Formula; Space group; System; Method; Remark; Result
ordered InSe₀.₅S₀.₅; #160; freestanding sheet, 2-layer-thick film; HSE06@PBE; doubtful; ionisation energy 6.45 eV
ordered Sn₀.₅Si₀.₅Se₂; -; freestanding sheet; PW91; doubtful; WF 5.66 eV
NbV; Pm-3m; -; MS2; -; calculated band gap 0.00 eV
tetragonal CrB; #141; -; r2SCAN+rVV10; -; average DOS within approximately ±0.2 eV of the Fermi level 0.480 states/eV per atom
cubic BaSnO₃; #221; indium substitutional on barium (In_Ba), 1-in-8 replacement; PET-OMat-S (machine-learned potential); -; substitutional energy 4.92 eV
Cs2LiCoF6; R-3m; -; r2SCAN meta-GGA; -; net spin moment 0.40 μB/atom
B2 IrAl(1 1 0); -; 8.5 Å slab; DFT (PBE); -; WF 4.92 eV
Ta2NbVO10; Pm; -; DFT (PBEsol); doubtful; average electron effective mass 1.90 m₀
Sc₂InN₃; #71; oxygen substitutional on nitrogen (O_N) (site 1 of 2), in-plane biaxial strain of +2.4%, (001) orientation (pseudocubic {110}), 1-in-15 substitution; DFT (PBEsol); -; "length of lattice vector a 3.297 Å; lattice parameter b 4.648 Å; cell parameter along the c axis 9.476 Å; mean dopant–neighbour distance over the 6 closest atoms 2.356 Å; volumetric strain based on volume per atom 0.180 %"
ordered Ge₀.₃Si₀.₇; #44; -; GFN1-xTB (tight binding); -; bulk modulus 80 GPa
WO₂; #63; neutral oxygen vacancy (V_O), 24 atoms per supercell; DFT (PBE); doubtful: the average over energy may be far from the value at the Fermi level itself, and can even change the other way; average DOS within approximately ±0.4 eV of the Fermi level 0.697 states/eV per atom
C14 ScMn₂; -; -; r2SCAN meta-GGA; -; calculated band gap 0.00 eV